First-principles data

With r2SCAN meta-GGA, we obtain for Fe$_{2}$EuB$_{6}$ (No. 71) a nearest neighbours (B–B) of 1.73 Å, a nearest neighbours (Fe–B) of 2.09 Å and a nearest neighbours (Eu–B) of 2.77 Å.

Calculations on BaMoB$_{2}$O$_{6}$ (No. 2) with r2SCAN+U yield a mean Bader charge (Ba) of 1.69 e, a mean Bader charge (Mo) of 2.47 e, a mean Bader charge (B) of 2.41 e and a mean Bader charge (O) of -1.50 e.